Calculated properties

crystal  case  functional  remark  quadrupole coupling C_Q of ⁶⁷Zn [MHz]
amorphous indium zinc oxide with an atomic In:Zn ratio of 1:3  Zn atom (bonded to 4 O; 3.53 Å from the defect) at two interstitial H from a split H2 (charge 0; as one H on metal and a hydroxyl; the metals nearest to either H are Zn at 1.6 Å, Zn at 1.7 Å, Zn at 2.5 Å, Zn at 2.5 Å and In at 2.7 Å)  LAK on r2SCAN geometries  such values missed their lab check; a learned potential made the glass; includes a lasting rearrangement of the glass  -19.1